Simulation summary

Calculations on a freestanding sheet of 1T-PtSe2 (4 layers) with DFT (LDA) yield a work function Φ of 5.06 eV.